- vacancy-compensated Mg-doped Pca2₁ ZrO2, Mg on 3.12% of cation sites and vacancies on 1.56% of O sites, (111) film, ε_xx = ε_yy = 0%, single SQS cell (Zr31MgO63): r2SCAN+rVV10 cell volume normalised by the number of cation sites 33.93 Å3, mean polar displacement of the anions from their fluorite sites 0.272 Å, in-plane film stress, averaged over the two in-plane directions (tensile > 0) 0.3 GPa